Calculated properties

When MgRu2Ge2 (P4/mbm, no. 127) is calculated with DFT-r2SCAN, the ρλ figure of merit along the worst transport axis is 16.7 ×10⁻¹⁶ Ω m².
When Li4Pt2AlGe (P-4m2) is calculated with DFT-r2SCAN, the width of the hyperbolic region is 0.00 eV and the mean ε2 over 800–2500 nm (interband only, no Drude term) is 35.
We ran r2SCAN+rVV10 shifted to the HSE06 gap on C20H16Cl2O4 (P-1, no. 2) and found that its index of refraction at 29° to the a-axis for a wavelength of 589 nm is 1.55, its refractive index at 589 nm at 24° to the c axis is 1.88 and its index of refraction at 589 nm along a principal axis tilted 38° from b is 2.20.
When Si(PO4)(OH) (C2/c, no. 15) is calculated with DFT-r2SCAN, the minimum H–O interatomic distance is 0.97 Å, the minimum P–O interatomic distance is 1.52 Å and the minimum Si–O interatomic distance is 1.73 Å.
When La3Ag2Zn2Si4 (Immm, no. 71) is calculated with DFT-r2SCAN, the volume-normalized absorption cross section of a small nanosphere in water (400–700 nm) is 13 μm²/μm³ and the volume-normalized absorption cross section of a small nanosphere in water (700–1350 nm) is 5.0 μm²/μm³.
When Zn(HSO4)2 (zinc hydrogen sulfate) (P21/c, no. 14) is calculated with DFT-r2SCAN, the elastic stiffness constant C11 is 75.9 GPa, the elastic stiffness constant C12 is 41.1 GPa, the elastic stiffness constant C13 is 15.6 GPa, the elastic stiffness constant C22 is 112 GPa, the elastic stiffness constant C23 is 29.2 GPa and the elastic stiffness constant C33 is 43.4 GPa.
When Cs2AcPuO6 (Fm-3m, no. 225) is calculated with DFT-HSE06, the calculated energy band gap is 3.03 eV.
We ran r2SCAN+U on MgMnUO6 (P42nm, no. 102) and found that its Curie point temperature is 14 K, its T_MF is 18 K, its Curie–Weiss temperature is 18 K, its magnon bandwidth is 5.2 meV, its magnon stiffness is 15 meV Å² and its exchange stiffness parameter is 0.18 pJ/m.